When Li3Ba2NbN4(001) in C2/c, No. 15 (9.6 Å film) is calculated with optB88-vdW, the ionization potential is 3.29 eV.

We ran PBEsol on MgMnPd6 in I4mm, No. 107 and found that its elastic constant C13 is 142.4 GPa, its elastic constant C33 is 205.4 GPa, its elastic constant C44 is 89.81 GPa, its largest spin moment on one atom is 3.921 μB, its Poisson's ratio (Hill average) is 0.341 and its longitudinal speed of sound in a polycrystal is 4.885 km/s.

We ran HSE06 on Al3PAs2(100) in C2, No. 5 (17.8 Å film) and found that its ionization potential is 5.90 eV.

When the point defect Si_i (q = 0) in Si7C5Ge2 in Imm2, No. 44 (28-atom cell) is calculated with optB88-vdW, the density of states within about 0.4 eV of the Fermi level is 0.125 states/eV per atom.